compound, space group, case, method, remark, result
LaIr3Si2, No. 191, -2% biaxial strain in the (0001) plane, PET-MAD-S 1.6 (machine-learned potential), -, strain energy per atom 14.02 meV per atom; average in-plane stress (σxx + σyy)/2 (tensile > 0) -6.839 GPa
ordered MgSn0.5Si0.5N2, No. 82, -2% biaxial strain in the (001) plane, PET-OMAD-S (machine-learned potential), -, strain energy per atom 4.565 meV per atom; average in-plane stress (σxx + σyy)/2 (tensile > 0) -3.183 GPa
Mg4ZnO5, R-3m, -0.5% uniaxial strain along [0001], SevenNet-0 (machine-learned potential), -, strain energy per atom 0.181 meV per atom; uniaxial stress (tension positive) -1.188 GPa
PtV2P2Br2, No. 12, +2% uniaxial strain along [100], SevenNet-l3i5 (machine-learned potential), -, strain energy per atom 1.742 meV per atom; uniaxial stress (tension positive) 1.424 GPa
cubic Cs3AlF6, -, -0.5% uniaxial strain along [110], PET-MAD-S 1.6 (machine-learned potential), -, strain energy per atom 0.040 meV per atom; uniaxial stress (tension positive) -0.128 GPa
ordered GaP0.5As0.5, No. 31, "+2% biaxial strain in the (001) plane, other dimensions held", GFN1-xTB (tight binding), -, strain energy per atom 7.656 meV per atom; average in-plane stress (σxx + σyy)/2 (tensile > 0) 2.538 GPa
Ga3AlN4, R-3m, +0.75% biaxial strain in the (0001) plane, GFN1-xTB (tight binding), -, strain energy per atom 0.855 meV per atom; average in-plane stress (σxx + σyy)/2 (tensile > 0) 1.653 GPa
PbZrO3, No. 99, "+3.6% biaxial strain in the (100) plane, other dimensions held", DFT-PBEsol, -, strain energy per atom 28.59 meV per atom; average in-plane stress (σxx + σyy)/2 (tensile > 0) 7.942 GPa
GaAlSb2, R3m, "-4.5% uniaxial strain along [11-20], other dimensions held", PET-OMat-S (machine-learned potential), -, strain energy per atom 18.84 meV per atom; uniaxial stress (tension positive) -4.557 GPa
zinc-blende SnC, -, +1.6% uniaxial strain along [110], DFT-PBEsol, -, strain energy per atom 2.669 meV per atom; uniaxial stress (tension positive) 3.522 GPa
ordered Ge0.75Si0.25, No. 156, "+2.4% biaxial strain in the (0001) plane, other dimensions held", GFN1-xTB (tight binding), -, strain energy per atom 13.90 meV per atom; average in-plane stress (σxx + σyy)/2 (tensile > 0) 3.629 GPa
BiSbTe3, No. 160, +1.5% uniaxial strain along [1-100], PBE+D4, -, strain energy per atom 1.206 meV per atom; uniaxial stress (tension positive) 0.779 GPa
ordered AlAs0.5Sb0.5, No. 160, +1.5% biaxial strain in the (0001) plane, DFT-r2SCAN, -, strain energy per atom 4.948 meV per atom; average in-plane stress (σxx + σyy)/2 (tensile > 0) 2.004 GPa
spinel ZnIn2O4, No. 227, "+2.4% uniaxial strain along [001], other dimensions held", PET-MAD-S 1.6 (machine-learned potential), -, strain energy per atom 4.737 meV per atom; uniaxial stress (tension positive) 4.946 GPa
Sr2ZnWO6, P21/c, -0.75% uniaxial strain along [010], PET-MAD-S 1.6 (machine-learned potential), -, strain energy per atom 0.402 meV per atom; uniaxial stress (tension positive) -1.351 GPa
HfRhGe, No. 189, +1% biaxial strain in the (0001) plane, DFT-r2SCAN, doubtful, strain energy per atom 1.842 meV per atom
alpha-KHF2, I4/mcm, +1.5% uniaxial strain along [110], DFT-PBEsol, -, strain energy per atom 0.282 meV per atom; uniaxial stress (tension positive) 0.810 GPa
GaP, -, "+2.4% biaxial strain in the (001) plane, other dimensions held", MACE-MPA-0 (machine-learned potential), -, strain energy per atom 13.16 meV per atom; average in-plane stress (σxx + σyy)/2 (tensile > 0) 4.042 GPa
ordered In0.5Al0.5P0.5As0.5, No. 25, +3% biaxial strain in the (001) plane, PET-OMat-S (machine-learned potential), -, strain energy per atom 12.40 meV per atom; average in-plane stress (σxx + σyy)/2 (tensile > 0) 2.604 GPa
K2NiO2, No. 139, -2.4% biaxial strain in the (001) plane, SevenNet-l3i5 (machine-learned potential), -, strain energy per atom 4.340 meV per atom; average in-plane stress (σxx + σyy)/2 (tensile > 0) -1.416 GPa
ordered WS1.5Se0.5, -, "freestanding sheet, +1% uniaxial strain along a shortest lattice vector", vdW-DF-cx, -, strain energy per atom 1.195 meV per atom; uniaxial stress (tension positive) 1.375 N/m
SiO2, No. 180, +1% biaxial strain in the (10-10) plane, non-SCC DFTB (tight binding), -, strain energy per atom 1.757 meV per atom; average in-plane stress (σxx + σyy)/2 (tensile > 0) 2.158 GPa
MoSTe, R3m, "+2% uniaxial strain along [1-100], other dimensions held", PET-OMat-S+D3(BJ) (machine-learned potential), -, strain energy per atom 4.463 meV per atom; uniaxial stress (tension positive) 3.638 GPa
Sn2Ge5Se7, No. 12, -3% uniaxial strain along [001], SevenNet-l3i5 (machine-learned potential), -, strain energy per atom 3.145 meV per atom; uniaxial stress (tension positive) -1.339 GPa